Calculated properties

Task: estimate the r2SCAN result for Al2GaPt2NiHf3 [Amm2].
Answer: principal component of the electric field gradient at the platinum site 31.2 ×10²¹ V/m² and ηQ(Pt) 0.28

Q: What does r2SCAN give for SnTi4MgC2 [P-6m2]?
A: The universal anisotropy factor AU is 0.40.